Hf2Nb2C3 (P-1), point defect V_C^{0} (next to 3 Hf and 3 Nb), vs. pure elements, 35 atoms/cell | HSE06 hybrid DFT (remark: doubtful: it includes the strain energy of another functional's geometry) | formation energy: 2.69 eV
Cu2GeSe3 (Cm), point defect Co_Ge, 1 of 5 replaced | HSE06 hybrid DFT | density of states within about 0.4 eV of the Fermi level: 0.206 states/eV per atom | spin polarisation near the Fermi level: 27.28 % | net spin moment of the cell: 1.944 μB | largest spin moment on one atom: 2.295 μB
Ba2SrSi3O9 (R-3m) | HSE06+BSE | refractive index at 589 nm with excitons: 1.967
Zr2V3Cr (R-3m), point defect Nb_V, 1 of 12 replaced | r2SCAN meta-GGA | lattice constant a: 5.354 Å | lattice constant c: 11.85 Å | mean distance from the doped site to its 12 nearest neighbours: 2.859 Å | change in volume per atom: 1.413 %